With PET-MAD-S 1.6 (machine-learned potential), we obtain for tetragonal Ga4GeSb2Te [I-42m, no. 121] a V/N of 27.7 Å^3/atom.